First-principles data

* CdHg4SeS2Te2 (space group Cm): PBEsol shear modulus (Hill average) 14.54 GPa, Young's modulus (Hill average) 39.71 GPa, highest zone-centre vibration of the computed cell 269.2 cm⁻¹, energy of mixing from CdHg4Se3Te2 and CdHg4S3Te2 in the Cm structure -0.842 meV/atom, Poisson's ratio (Hill average) 0.365, longitudinal speed of sound in a polycrystal 3.038 km/s
* lithium niobium telluride (LiNbTe₂) (space group P6₃/mmc, No. 194): PET-OMat-S (machine-learned potential) shear modulus (Hill average) 31.51 GPa, Young's modulus (Hill average) 77.86 GPa, elastic constant C11 102.8 GPa, elastic constant C12 34.24 GPa, elastic constant C13 28.44 GPa, elastic constant C33 65.59 GPa
* intermetallic HfMnGa (space group I4mm, No. 107): r2SCAN shear modulus (Hill average) 73.04 GPa, Young's modulus (Hill average) 190.0 GPa, elastic constant C11 261.4 GPa, elastic constant C12 98.30 GPa, elastic constant C13 129.1 GPa, elastic constant C33 200.5 GPa
* Pd4GeSi (space group P4/mmm): r2SCAN shear modulus (Hill average) 52.39 GPa, Young's modulus (Hill average) 141.8 GPa, elastic constant C11 219.0 GPa, elastic constant C12 158.3 GPa, elastic constant C13 124.0 GPa, elastic constant C33 207.9 GPa